H₂Se adsorbate on the clean (0001) surface of ruthenium, undissociated, 0.99 molecules/nm²
functional: rev-vdW-DF2
remark: at best metastable, as a reacted form is lower in r2SCAN+rVV10
length of the shortest adsorbate-to-surface Se-Ru bond: 2.51 Å